Computed values

| Formula | Space group | Case | Theory | Remark | Result |
|---|---|---|---|---|---|
| BaMgO2 | P4/nmm | - | rigid-ion Morse (force field) | - | lowest zone-centre optic mode frequency (negative when imaginary) 63.02 cm-1 |
| Sn$_2$InN | R3m, rhombohedral | - | AM05 | - | near-Fermi-level density of states (DOS, window half-width ≈ 0.2 eV) 0.380 states/eV per atom; mean Fermi speed 8.188 10⁵ m/s |
| WPt$_5$Al$_4$ | P4/mmm, tetragonal | - | DFT-r2SCAN | - | calculated electronic band gap 0.00 eV |
| CdSnSe$_2$ | P4/mmm, tetragonal | using the CdHgSe$_2$ cell parameters | PET-OMat-S (machine-learned potential) | - | lowest zone-centre optic mode frequency (negative when imaginary) 42.42 cm-1 |
| La2Zn3Cd | P-6m2 | - | DFT-PBEsol | - | heat of formation -0.31 eV atom⁻¹ |
| Mg2Zn2SnGeO8 | C2/m | - | MACE-MPA-0+D3(BJ) (machine-learned potential) | - | volume 11.1 Å3/atom |
| Mg$_2$Cd$_3$Se$_2$Te$_3$ | Imm2, orthorhombic | external pressure of 2 GPa | DFT-PBEsol | without LO-TO splitting | highest Γ-point phonon frequency 301 cm-1 |
| Sc$_2$Ti$_3$Ir | R$\bar{3}$m, rhombohedral | - | DFT-HSE06 | - | magnetic moment 0.79 μB per atom |